First-principles data

When B2 Ca3 Ni6 Ru1 (R-3m, No. 166) (pair: Ni Ru) is calculated with PET-OMATPES, in a cluster expansion on structures that the potential relaxed and DFT didn't (remark: not scaled to DFT), the ordering energy by a learned potential's cluster expansion, scaled to DFT is -6 meV per atom.